Within r²SCAN+rVV10, ordered ScIn0.5Ga0.5S3 [Cm] (+2% biaxial strain in the (001) plane) is found to have a mean electron effective mass of 0.82 electron masses.
MoO9W2 [Cmmm] was studied in DFT-r2SCAN (remark: doubtful), where its hole mass (harmonic mean over directions) equals 1.843 m_e.